Computed values

## Sr2CaLaIr (No. 123)
r²SCAN results
occupation n_5d per La atom: 2.3
band center ε_5d − EF of occupied La states: -1.69 eV
occupation n_4f per La atom: 0.2
band center ε_4f − EF of occupied La states: -1.78 eV
occupation n_5d per Ir atom: 8.4
band center ε_5d − EF of occupied Ir states: -2.19 eV